Computed values

When Ba2BiO2ScTe3 [Cm] is calculated with vdW-DF2, the electron effective mass is 0.89 m_e.
When Sb substituting for Te in 1T-SiTe2 [P-3m1] (1 in 36) is calculated with rev-vdW-DF2 (remark: doubtful), the density of states within about 0.4 eV of the Fermi level is 0.426 states/eV per atom.